Computed values

CaNi12B6 [R-3m] by r²SCAN → nearest neighbours (Ni–B) 2.02 Å, nearest neighbours (Ca–Ni) 3.06 Å
LaScNi2Al4 [#38] by r²SCAN → nearest neighbours (Ni–Al) 2.41 Å, nearest neighbours (Sc–Ni) 2.72 Å, nearest neighbours (La–Ni) 2.80 Å
TaMn2 [Fd-3m] by r²SCAN → nearest neighbours (Mn–Mn) 2.44 Å, nearest neighbours (Ta–Mn) 2.87 Å
PdAl2 [#62] by r²SCAN → nearest neighbours (Pd–Al) 2.53 Å